Calculated properties

Within r²SCAN, a neutral vacancy on the Lu sublattice (v_{Lu}) in VLuO3 (Pnma) is found to have a vacancy-induced change in total magnetic moment of -3 μB.

Within r²SCAN+rVV10, tungstenite (WS2) (P6_3/mmc) is found to have a magnetic moment per atom of 0.00 μB per atom.